{"compound": "Cr1 Hf1 N3 Zr1", "space_group": "I4mm", "system": "at the lattice parameters of HfZrTiN3", "method": "GGA-PBEsol", "mean density of states in a window of roughly ±0.2 eV centred on EF [states/eV per atom]": 0.356, "spin polarization P close to the Fermi level [%]": 7.28, "maximum atom-resolved spin moment [Bohr magnetons]": 2.544, "direction-averaged ωp [eV]": 5.957, "in-plane Drude plasma frequency [eV]": 6.916, "free-carrier plasma energy in the c direction [eV]": 3.286}
{"compound": "Ti1 W3", "space_group": "P2/m", "system": "-1.5% uniaxial deformation along [001]", "method": "GGA-PBE", "mean density of states in a window of roughly ±0.2 eV centred on EF [states/eV per atom]": 0.823, "strain energy Es [meV per atom]": 2.669, "uniaxial stress (tension positive) [GPa]": -3.903}
{"compound": "Rh1 Te2", "space_group": "P-3m1", "system": "at the lattice parameters of CoTe2", "method": "rev-vdW-DF2", "mean density of states in a window of roughly ±0.2 eV centred on EF [states/eV per atom]": 0.492, "mean Fermi speed [10⁵ m/s]": 6.991, "direction-averaged ωp [eV]": 5.834, "in-plane Drude plasma frequency [eV]": 6.239, "free-carrier plasma energy in the c direction [eV]": 4.924, "direction-averaged resistivity scaling figure of merit (ρ0λ) [10⁻¹⁶ Ω m²]": 11.66}
{"compound": "TaNb3P4", "space_group": "Pmm2", "system": "+1.2% biaxial strain in the (010) plane", "method": "r2SCAN meta-GGA", "remark": "doubtful: the k-mesh, or the interpolation on it, may be too coarse", "mean density of states in a window of roughly ±0.2 eV centred on EF [states/eV per atom]": 0.117}
{"compound": "ordered NiGe0.25Si0.75", "space_group": "Pm", "method": "GGA-PBE", "mean density of states in a window of roughly ±0.2 eV centred on EF [states/eV per atom]": 0.300}
{"compound": "Ge1 Mo1 Si3 V1", "space_group": "Amm2", "method": "GGA-PBEsol", "mean density of states in a window of roughly ±0.2 eV centred on EF [states/eV per atom]": 0.368}
{"compound": "O4 Ta1 V1", "space_group": "Cmmm", "system": "at 20 gigapascals", "method": "GGA-PBEsol", "mean density of states in a window of roughly ±0.2 eV centred on EF [states/eV per atom]": 0.544, "spin polarization P close to the Fermi level [%]": 85.63, "maximum atom-resolved spin moment [Bohr magnetons]": 1.552}
{"compound": "Cd1 Cu2 O4 Sn1", "space_group": "P-3m1", "method": "PBEsol+D3(BJ)", "mean density of states in a window of roughly ±0.2 eV centred on EF [states/eV per atom]": 0.550, "maximum atom-resolved spin moment [Bohr magnetons]": 0.000}
{"compound": "Nb4AlN5", "space_group": "C2/m", "system": "-3% biaxial strain in the (100) plane", "method": "r2SCAN meta-GGA", "mean density of states in a window of roughly ±0.2 eV centred on EF [states/eV per atom]": 0.316, "mean in-plane stress (negative in compression) [GPa]": -8.952}
{"compound": "Co1 Fe2 Pd1", "space_group": "Cmmm", "system": "+1% (010) biaxial strain", "method": "GGA-PBEsol", "mean density of states in a window of roughly ±0.2 eV centred on EF [states/eV per atom]": 0.735, "spin polarization P close to the Fermi level [%]": -54.55, "maximum atom-resolved spin moment [Bohr magnetons]": 2.800, "mean in-plane stress (negative in compression) [GPa]": 0.744}
{"compound": "Au2 Ge1 Na2 Pb1", "space_group": "Cm", "method": "PBE+D3(BJ)", "mean density of states in a window of roughly ±0.2 eV centred on EF [states/eV per atom]": 0.279}
{"compound": "CaAg", "space_group": "Cmcm", "system": "+0.5% biaxial strain in the (001) plane", "method": "r2SCAN meta-GGA", "mean density of states in a window of roughly ±0.2 eV centred on EF [states/eV per atom]": 0.564, "mean Fermi speed [10⁵ m/s]": 5.828, "strain energy Es [meV per atom]": 0.170, "mean in-plane stress (negative in compression) [GPa]": 0.277}